Computed values

Calculations on a Zn atom (with a share of the trapped electrons; neighbours O at 1.98, 2.05 and 2.07 Å; nearest metal In at 2.57 Å; 2.03 Å from the defect) at an O vacancy (charge 0; the missing O was bonded to 3 In and 1 Zn; nearest metals In at 1.7 Å, Zn at 2.0 Å, In at 2.5 Å, In at 2.9 Å and In at 2.9 Å) in amorphous InGaZnO4 of low density (5.53 g/cm³) with LAK ΔSCF on r2SCAN geometries (remark: not checked against measurements; a learned potential made the glass) yield a core-level Zn 2p binding-energy shift (relative to its element's mean in the defect-free film) of 0.03 eV.